Calculated properties

formula, space group, system, theory, remark, substitution energy E_sub [eV]
Sc₅AlN₆, "P2/m, monoclinic", "C-for-N substitution (site 2 of 4), 1 in 12", DFT (PBEsol), -, 4.19
TlNaF₂, "R3̄m, rhombohedral", "Pb-for-Na substitution, 1 in 7", SCAN, doubtful: it includes the strain energy of another functional's geometry, 2.30
Hf₄C₃N, "R3̄m, rhombohedral", "Cl-for-C substitution (site 2 of 2), 1 in 12", DFT (PBE), doubtful, 1.89
GeSiO₄, "I4₁md, tetragonal", "Bi-for-Ge substitution, 1 in 6", MACE-MPA-0 (machine-learned potential), -, 4.67
TaNbCN, P3m1, "P substituting for C, 1 in 9", SCAN, doubtful: it includes the strain energy of another functional's geometry, 2.33
CdZn₅O₆, "P3m1, trigonal", "N-for-O substitution (site 4 of 6), 1 in 18", MACE-MPA-0 (machine-learned potential), -, 3.93
monoclinic HfO2, P21/c, "N substituting for O (3-fold site), 1 in 16", DFT (PBE), -, 5.38
HfTi₂N₃, "P3̄m1, trigonal", "Sn-for-Ti substitution, 1 in 8", optB88-vdW, doubtful: it includes the strain energy of another functional's geometry, 7.47
Au₃TaS₂Te₂, "Cmm2, orthorhombic", "Mo-for-Ta substitution, under -0.8% of biaxial strain in the (010) plane (on the ordered crystal's own axes), 1 in 4", r2SCAN meta-GGA, doubtful: it includes the strain energy of another functional's geometry, 2.22
wurtzite GaN, -, "Cd-for-Ga substitution, 1 in 18", MACE-MPA-0 (machine-learned potential), -, 2.53
rhombohedral SbI₃, "R3̄, rhombohedral", "Pb-for-Sb substitution, 1 in 8", PET-MAD-S 1.6+D3(BJ) (machine-learned potential), -, -0.90
Pd5Ni, P-3m1, "Au substituting for Pd (site 1 of 3), 1 in 20", r2SCAN meta-GGA, doubtful: it includes the strain energy of another functional's geometry, -0.19
WS2, -, "Cl substituting for S in a sheet, under -2% of biaxial strain in its plane, 1 in 24", DFT (PBE), -, 1.66
Al6PAs3Sb2, P1, "Te substituting for As (site 3 of 3), 1 in 9", DFT (PBE), -, 1.05
Al₄PAs₃, "Pmm2, orthorhombic", "Ge-for-P substitution, under -2.4% of biaxial strain in the (001) plane, 1 in 4", DFT (PBEsol), -, 2.15
TaMoS₄, "P6̄m2, hexagonal", "As-for-S substitution (next to 3 Ta), 1 in 16", SevenNet-0 (machine-learned potential), doubtful: it includes the strain energy of another functional's geometry, 1.35